Computed values

BaCuSi (P6₃/mmc, no. 194) was studied in r2SCAN+rVV10, where its lowest of the three principal plasma energies equals 2.10 eV, its total solar absorptance of a smooth, flat surface equals 43 %, its plasmonic figure of merit −ε′/ε″ at 633 nm equals 0.51, its reflectance at 633 nm equals 62 %, its luminous transmittance in daylight (10 nm film) equals 52 % and its ΔR between polarizations at 633 nm equals 36 points.
Ir3Pd3Pt4H2 (Pmm2) (wavelength: 633, thickness: 10) was studied in DFT (PBEsol), where its lowest of the three principal plasma energies equals 3.65 eV, its reflectance at 633 nm equals 78 %, its plasmonic figure of merit −ε′/ε″ at 633 nm equals 1.08, its CIELAB lightness equals 89, its a* value equals 0.00 and its b* color value (+ yellow, − blue) equals 3.